DFT results

## cubic BAs (F-43m), Bi on As's site
r2SCAN results
Bader charge of the Bi atom (defect charge 0): 0.36 e

## tausonite (strontium titanium oxide), Ti-site Bi
r2SCAN results
remark: this charge state isn't settled
Bader charge of the Bi atom (defect charge +1): 2.70 e
Bader charge of the Bi atom (defect charge -1): 2.00 e